First-principles data

Within DFT (r2SCAN), a neutral C interstitial in TiCo2Al5 (I4/mmm) (32-atom cell, from the pure elements) is found to have a formation energy of 0.05 eV.

Within hybrid DFT (HSE06), a neutral C interstitial (Cᵢ) in Ba₂Al₇Ge (P4̄m2, tetragonal) (pure-element reservoirs, 40-atom supercell) (remark: doubtful: it includes the strain energy of another functional's geometry) is found to have a formation energy of 1.16 eV.